Simulation summary

Compound  System  Functional  Remark  Result
Mo(acac)3(ad) → Mo(CH3C(O)CC(CH3)O)(acac)2(ad) + H(ad) at the molybdenum (110) surface  acac: acetylacetonate  harmonic transition-state theory on optB88-vdW//rev-vdW-DF2  the same calculation in rev-vdW-DF2 missed its lab check on barriers  log10 kf(200 °C) in s⁻¹ 7.8; log10 kf(300 °C) in s⁻¹ 8.8; log10 kf(400 °C) in s⁻¹ 9.6; log10 of the backward rate constant in site⁻¹ s⁻¹ at 300 °C and unit coverages 5.4; log10 of the fraction of gas-phase collisions with the surface that lead to reaction at 300 °C 0.0
reaction Ru(dmbd)(CO)3* → Ru(dmbd)(CO)2* + CO* on Ru(0001) precovered with 0.6 dmbd per nm²  1.59 nm² cell, dmbd: 2,3-dimethylbutadiene  harmonic transition-state theory on r2SCAN+rVV10//rev-vdW-DF2  the same calculation in rev-vdW-DF2 missed its lab check on clean surfaces' barriers; a ligand is bound by another atom than usual; may be too fast, as any rise to the separated fragments isn't counted  log10 kf(200 °C) in s⁻¹ 10.9; log10 kf(300 °C) in s⁻¹ 11.2; log10 kf(400 °C) in s⁻¹ 11.4
reaction Rh(acac)(cod)* → Rh(cod)* + acac* on Rh(111) precovered with 5.1 H per nm²  1.57 nm² cell, acac: acetylacetonate, cod: 1,5-cyclooctadiene  harmonic transition-state theory on RPBE//rev-vdW-DF2  DFT didn't follow the whole path; an earlier saddle may be higher; may be too fast, as any rise to the separated fragments isn't counted; the reactant is unbound in this method, so this means little  log10 kf(200 °C) in s⁻¹ 11.2; log10 kf(300 °C) in s⁻¹ 11.7; log10 kf(400 °C) in s⁻¹ 12.0
reaction CO* → C* + O* on Ir(111) precovered with 3.9 CH per nm²  supercell area of 1.03 nm²  harmonic transition-state theory on r2SCAN+rVV10//rev-vdW-DF2  the same calculation in rev-vdW-DF2 missed its lab check on clean surfaces' barriers  log10 kf(200 °C) in s⁻¹ -25.2; log10 kf(300 °C) in s⁻¹ -18.7; log10 kf(400 °C) in s⁻¹ -14.2; log10 of the backward rate constant in site⁻¹ s⁻¹ at 300 °C and unit coverages -3.6; log10 γ (reaction probability per gas-phase collision with the surface, no blocking by the layer, 300 °C) -15.5